Calculated properties

non-crystalline HfO₂ with 6.7 surface OH groups per square nanometer, full inhibitor layer of pentanenitrile (bound by BuCN + H* → C5H10N*), 1.19 nm² slab cell, inhibitor loading 3.3 molecules/nm² by r²SCAN+rVV10 (remark: one patch of a glass that a learned potential made; this layer may not form) → mean length of the C-Hf bonds to the surface 2.64 Å, mean length of the C-O bonds to the surface 1.29 Å, mean length of the N-Hf bonds to the surface 2.26 Å, mean Bader charge of a molecule's largest adsorbed fragment 0.56 e, change in the cell's dipole moment from the uninhibited surface (positive if its positive end points outward) 0.41 e Å